Simulation summary

r²SCAN predicts that SrRhSn in P4/nmm (under uniaxial strain of +3% in the [110] direction, other dimensions fixed) has a density of states within about 0.2 eV of the Fermi level of 0.841 states/eV per atom, an energy relative to the unstrained cell of 4.736 meV/atom and a uniaxial stress, positive in tension of 1.640 GPa.
r²SCAN predicts that RbKBr2F2 in Cmcm (+3% biaxial strain in the (100) plane) has a lattice constant a of 5.481 Å, a lattice constant b of 20.10 Å, a lattice constant c of 5.756 Å, a density of 3.377 g/cm³, a mean distance to the nearest neighbour of 2.544 Å and a shortest distance from F to its first shell of neighbours of 2.478 Å.
GGA-PBEsol gives Sc₅Ru in C2/m a density of states within about 0.2 eV of the Fermi level of 1.243 states/eV per atom, a shear modulus (Hill average) of 36.27 GPa, a Young's modulus (Hill average) of 92.35 GPa, a Poisson's ratio (Hill average) of 0.273, a longitudinal speed of sound in a polycrystal of 5.230 km/s and a transverse speed of sound in a polycrystal of 2.922 km/s.
PBE0 gives GaAl₂BN₄ in I4̄ a calculated smallest direct gap of 5.074 eV.